DFT results

compound  symmetry  system  theory  remark  surface energy γ [J/m^2]  measured
rhombohedral Al₂Ga₂InSb₅ (112̄0)  R3m, No. 160  film 4.4 angstroms in thickness  GGA-PBEsol  -  0.46  -
monoclinic Al₄P₂AsSb (010)  Cm, No. 8  film 4.1 angstroms in thickness  PBE+D4  doubtful: it includes the strain energy of another functional's geometry  0.77  -
monoclinic TaAsP (001)  P2/m, No. 10  film 12.0 angstroms in thickness  GGA-PBE  -  2.15  -
hexagonal NbZrN₂ (112̄0)  P6̄m2, No. 187  film 4.6 angstroms in thickness  AM05  doubtful: it includes the strain energy of another functional's geometry  2.73  -
inverse Heusler RuMn₂Si (110)  -  film 8.1 angstroms in thickness  r2SCAN meta-GGA  doubtful: it includes the strain energy of another functional's geometry  2.49  -
orthorhombic NbTaAsP (100)  Imm2, No. 44  film 6.7 angstroms in thickness  GGA-PBEsol  -  2.64  -
B27 titanium monosilicide (001)  -  film 5.0 angstroms in thickness  GGA-PBE  -  2.37  -
hexagonal Ge₃C (112̄0)  P6₃mc, No. 186  film 5.5 angstroms in thickness  GGA-PBEsol  doubtful: it includes the strain energy of another functional's geometry  0.83  -
beta-MoB  Cmcm  (001) surface, 6.1 Å film  GGA-PBE  doubtful: it includes the strain energy of another functional's geometry  3.44  -
tetragonal Cr₂Nb₂CN (110)  P4mm, No. 99  film 4.3 angstroms in thickness  GGA-PBE  doubtful: it includes the strain energy of another functional's geometry  1.93  -
ScInN2  R-3m  (11-20) surface, 4.9 Å film  PET-MAD-S 1.6 (machine-learned potential)  -  2.54  -
rhombohedral SnMgAs₂ (112̄0)  R3m, No. 160  film 8.6 angstroms in thickness  GGA-PBEsol  -  0.53  -
rhombohedral ordered Ga₀.₅Al₀.₅ (101̄0)  R3̄m, No. 166  film 6.7 angstroms in thickness  GGA-PBEsol  -  0.76  -
wurtzite ZnSe  P63mc  (10-10) surface, 14.0 Å film  r2SCAN meta-GGA  -  0.38  ZnSe (F-43m): surface energy = 0.6 J/m² ((110) face, fracture energy, fracture experiments)
rock-salt strontium monotelluride (110)  Fm3̄m, No. 225  film 11.9 angstroms in thickness  SCAN  doubtful: it includes the strain energy of another functional's geometry  0.67  -
rhombohedral Al₂AsBi (112̄0)  R3m, No. 160  film 8.6 angstroms in thickness  GGA-PBEsol  -  0.53  -
orthorhombic nickel monosilicide (001)  Pnma, No. 62  film 13.8 angstroms in thickness  r2SCAN meta-GGA  doubtful: it includes the strain energy of another functional's geometry  2.05  -
Al4AsSb3  R3m  (11-20) surface, 6.4 Å film  GGA-PBEsol  -  0.66  -
rhombohedral Ce₂NAs (112̄0)  R3̄m, No. 166  film 7.5 angstroms in thickness  r2SCAN meta-GGA  -  1.21  -
orthorhombic AuKS (100)  Cmcm, No. 63  film 9.4 angstroms in thickness  r2SCAN+D4  -  0.30  -
orthorhombic B₃NP₂ (100)  Imm2, No. 44  film 6.0 angstroms in thickness  MACE-MPA-0 (machine-learned potential)  -  1.12  -
MoCoNiCu  I-4m2  (100) surface, 5.4 Å film  PET-OMAD-S (machine-learned potential)  -  2.69  -
tetragonal Zr₂SrBaO₆ (100)  I4̄2m, No. 121  film 11.6 angstroms in thickness  rigid-ion Morse (force field)  -  1.95  -
trigonal AlGaNP (112̄0)  P3m1, No. 156  film 3.5 angstroms in thickness  PET-OMat-S+D3(BJ) (machine-learned potential)  -  0.60  -